Simulation summary

Within DFT-LDA, TaTcIrAl in F-43m is found to have a DOS near EF (about ±0.2 eV) of 0.055 states/eV per atom.
TaAu2Cu in P4/mmm, No. 123 was studied in BLYP, where its DOS near EF (about ±0.2 eV) equals 0.540 states/eV per atom and its average Fermi velocity equals 6.279 10⁵ m/s.
Within r2SCAN+D3(BJ)-ATM+SOC, the (100) surface of Ti3Ta in Imm2 (8.4 Å film) is found to have a DOS near EF (about ±0.2 eV) of 1.297 states/eV per atom.
a (100)-oriented CaRh2GeP surface in I4mm, No. 107 (8.0 Å film) was studied in r2SCAN meta-GGA, where its DOS near EF (about ±0.2 eV) equals 0.573 states/eV per atom.
a (110)-oriented Au2Cu8Ge surface in C2/m, No. 12 (9.6 Å film) was studied in r2SCAN meta-GGA, where its DOS near EF (about ±0.2 eV) equals 0.365 states/eV per atom.
Fe2Pd6Ag in C2/m was studied in HSE12s, where its DOS near EF (about ±0.2 eV) equals 0.255 states/eV per atom, its spin polarisation near the Fermi level equals -19.47 % and its max. atomic spin moment ms equals 3.658 μ_B.
AuAg4In in C2/m, No. 12 was studied in r2SCAN meta-GGA, where its DOS near EF (about ±0.2 eV) equals 0.291 states/eV per atom.
Within r2SCAN meta-GGA, the (110) surface of YbIr in Pm-3m (11.6 Å film) (remark: doubtful) is found to have a DOS near EF (about ±0.2 eV) of 3.819 states/eV per atom.
The (11-20) surface of Zr4ZnInC2 in P-6m2 (5.0 Å film) was studied in r2SCAN+D3(BJ), where its DOS near EF (about ±0.2 eV) equals 0.792 states/eV per atom.
a (11-20)-oriented YRh2PdGa4 surface in R-3m, No. 166 (4.2 Å film) was studied in HSE06 hybrid DFT, where its DOS near EF (about ±0.2 eV) equals 0.384 states/eV per atom.
a (110)-oriented MgTaPt2 surface in P4/mmm, No. 123 (6.1 Å film) was studied in HSE06 hybrid DFT (remark: doubtful), where its DOS near EF (about ±0.2 eV) equals 0.447 states/eV per atom.
Within vdW-DF-cx, the (101) surface of TiHg in P4/mmm (14.4 Å film) is found to have a DOS near EF (about ±0.2 eV) of 1.225 states/eV per atom, a spin polarisation near the Fermi level of -0.33 % and a max. atomic spin moment ms of 1.302 μ_B.
Within DFT (PBEsol), a (010)-oriented Ca3Cu2O5 surface in Immm, No. 71 (3.8 Å film) is found to have a DOS near EF (about ±0.2 eV) of 0.550 states/eV per atom.
The (11-20) surface of Zr4SnC2Se in P-6m2 (5.1 Å film) was studied in r2SCAN meta-GGA, where its DOS near EF (about ±0.2 eV) equals 0.539 states/eV per atom.
SrRhAs in P63/mmc, No. 194 was studied in r2SCAN meta-GGA, where its DOS near EF (about ±0.2 eV) equals 0.849 states/eV per atom.
a (001)-oriented Ac2Cu2O5 surface in C2/m, No. 12 (9.8 Å film) was studied in DFT (PBEsol), where its DOS near EF (about ±0.2 eV) equals 0.218 states/eV per atom.